DFT results

formula  space group  case  functional  remark  result
BeMn2S2Se  P3m1  on the lattice of BeZn2S2Se  r²SCAN  -  near-Fermi-level density of states (DOS, window half-width ≈ 0.2 eV) 0.086 states/eV per atom; spin polarization around the Fermi energy -21.23 %; largest single-site spin moment (m_max) 4.381 Bohr magnetons
PtNbSe₂Te₂  Pm  -  r2SCAN+D3(BJ)  -  near-Fermi-level density of states (DOS, window half-width ≈ 0.2 eV) 0.590 states/eV per atom
NbTi₂CN₂  I4mm  -  GGA-PBE  -  near-Fermi-level density of states (DOS, window half-width ≈ 0.2 eV) 0.315 states/eV per atom
CaSrRu2O6  Fm-3m  -  vdW-DF-cx  -  near-Fermi-level density of states (DOS, window half-width ≈ 0.2 eV) 0.529 states/eV per atom; spin polarization around the Fermi energy 8.49 %; largest single-site spin moment (m_max) 1.058 Bohr magnetons
intermetallic GaPb₃  Fm3̄m  -  revPBE  doubtful  near-Fermi-level density of states (DOS, window half-width ≈ 0.2 eV) 0.628 states/eV per atom; ⟨v_F⟩ 9.551 10⁵ m/s
NbWSiGe  Pmm2  -  DFT-LDA  -  near-Fermi-level density of states (DOS, window half-width ≈ 0.2 eV) 0.531 states/eV per atom
zinc silicon nitride (ZnSiN₂)  P6̄m2  -  rev-vdW-DF2  -  near-Fermi-level density of states (DOS, window half-width ≈ 0.2 eV) 0.403 states/eV per atom
zirconium(IV) selenide (ZrSe₂)  -  nanosheet, using the VSe₂ cell parameters  r²SCAN  -  near-Fermi-level density of states (DOS, window half-width ≈ 0.2 eV) 0.272 states/eV per atom
TaSnS2  P63/mmc  -1% biaxial strain in the (0001) plane  GGA-PBEsol  -  near-Fermi-level density of states (DOS, window half-width ≈ 0.2 eV) 0.254 states/eV per atom; E_strain 3.342 meV atom⁻¹; average of the two in-plane principal stresses (tension taken as positive) -2.417 GPa
AlGa3Bi4  P-43m  -  GGA-PBEsol  doubtful  near-Fermi-level density of states (DOS, window half-width ≈ 0.2 eV) 0.072 states/eV per atom
ordered NiSi₀.₂₅Ge₀.₇₅  Pm  [010] axis strained uniaxially by +2%  GGA-PBE  -  near-Fermi-level density of states (DOS, window half-width ≈ 0.2 eV) 0.290 states/eV per atom; uniaxial normal stress (compression negative) 1.484 GPa
delta-Ga₃Ni₅  -  +3% axial strain along [100] at fixed cross-section  WC  -  near-Fermi-level density of states (DOS, window half-width ≈ 0.2 eV) 0.483 states/eV per atom; E_strain 7.287 meV atom⁻¹; uniaxial normal stress (compression negative) 6.965 GPa